First-principles data

When LaNiP$_{2}$Ru (space group I$\bar{4}$m2, No. 119) is calculated with HSE06 hybrid DFT, the calculated band gap is 0.00 eV.
We ran AM05 on BaCu$_{2}$Ni$_{3}$ (space group P6/mmm, No. 191) and found that its volume is 14.8 Å³ per atom.